First-principles data

With r2SCAN meta-GGA, we obtain for BaAl$_2$Te$_4$(100) (P4/nbm) (4.2 Å thick film) a calculated minimum direct energy gap of 2.495 eV. Calculations on ordered Hf$_{0.25}$Zr$_{0.75}$N (P4/mmm) with r2SCAN+SOC yield an electronic DOS in a window of about ±0.2 eV centered on the Fermi energy of 0.305 states/eV per atom. Calculations on Si substituting for Ga in La4GaSn3 (Pmm2) (1 in 4) with HSE06 hybrid DFT yield an energy of substitution of -0.03 eV. Calculations on Hf$_2$Ta$_3$(001) (C2/m) (8.7 Å thick film) with r2SCAN meta-GGA yield a work function of 3.39 eV. With DFT (PBEsol), we obtain for the (100) surface of AgCuIn2Se4 (I-42m) (8.9 Å film) a CBM depth below vacuum of 5.19 eV. Calculations on Ti$_6$C$_2$N(100) (P4$_2$/mnm) (5.0 Å thick film) with DFT-LDA (remark: doubtful: it includes the strain energy of another functional's geometry) yield an E$_{surf}$ of 3.09 J/m2. Calculations on In$_2$GaP$_2$As(010) (Cm) (10.2 Å thick film) with PBEsol+D3(BJ) yield a valence band maximum below the vacuum level of 5.09 eV. Calculations on BaCaSr2Zn2Bi4 (Cm) with evGW0@r2SCAN yield a calculated E$_g$ of 0.24 eV.